AgAl (R-3m, #166)
functional: DFT (PBE)
in-plane ρ0 × λ (⊥ c): 7.366 10⁻¹⁶ Ω m²
ρλ along the c-axis: 11.89 10⁻¹⁶ Ω m²